First-principles data

| formula | space group | functional | result |
|---|---|---|---|
| Br5CeNd | P21/m | r2SCAN+rVV10 | effective mass of holes at 3° to the a-axis 4.4 m_0; effective hole mass parallel to b 5.4 m_0; effective mass of holes at 3° to the ab-plane normal 23 m_0 |
| B5IMg8N10 | Imma | r2SCAN | a-axis hole effective mass 1.1 m_0; hole mass parallel to the c-axis 13 m_0; effective hole mass parallel to b 22 m_0 |
| CsF6HgNi | Imma | r2SCAN+U | effective hole mass parallel to b 1.4 m_0; hole mass parallel to the c-axis 13 m_0; a-axis hole effective mass 20 m_0 |
| Rb4IrO4 | C2/m | r2SCAN | a-axis hole effective mass 8.8 m_0; effective hole mass parallel to b 19 m_0 |
| monoclinic Cu2GeS3 | - | r2SCAN | effective mass of holes at 4° to the ab-plane normal 0.29 m_0; effective hole mass parallel to b 1.5 m_0; effective mass of holes at 4° to the a-axis 2.5 m_0 |
| Dy2Mo3O10(SeO3)2·H2O | P21/m | r2SCAN | a-axis hole effective mass 2.8 m_0; effective hole mass parallel to b 3.7 m_0 |
| Ag4Mo5O17 | P-1 | r2SCAN | effective mass of holes at 14° to the a-axis 1.4 m_0; mh* (14° from b) 3.6 m_0; effective mass of holes at 16° to the ab-plane normal 20 m_0 |
| I8MnNa5 | Cmmm | r2SCAN+U+rVV10 | effective hole mass parallel to b 3.6 m_0; a-axis hole effective mass 11 m_0; hole mass parallel to the c-axis 31 m_0 |
| Er2LaNa3S6 | C2/m | r2SCAN | mh* (⊥ ab plane) 1.3 m_0; effective hole mass parallel to b 1.6 m_0; a-axis hole effective mass 1.6 m_0 |
| RbAcCr2O8 | P-3m1 | r2SCAN | hole effective mass in the ab plane 3.2 m_0; hole mass parallel to the c-axis 18 m_0 |
| Ga2I6Sn | R3 | r2SCAN+rVV10 | hole effective mass in the ab plane 2.1 m_0; hole mass parallel to the c-axis 0.64 m_0 |
| Ag2AlCsF6 | R-3 | r2SCAN | hole effective mass in the ab plane 42 m_0; hole mass parallel to the c-axis 30 m_0 |
| Gd4Li4Rb2S9 | C2/m | r2SCAN | effective mass of holes at 13° to the a-axis 1.0 m_0; effective hole mass parallel to b 1.9 m_0; effective mass of holes at 13° to the ab-plane normal 2.7 m_0 |
| Cr5RbS8 | C2/m | r2SCAN | hole effective mass at 14° from [10−1] 0.64 m_0; effective hole mass parallel to b 4.2 m_0 |
| Mo3S6Se2W | P3m1 | r2SCAN+rVV10 | hole effective mass in the ab plane 0.71 m_0; hole mass parallel to the c-axis 3.5 m_0 |
| Cl5CsPd2 | Pnma | r2SCAN+rVV10 | effective hole mass parallel to b 5.5 m_0; hole mass parallel to the c-axis 14 m_0; a-axis hole effective mass 37 m_0 |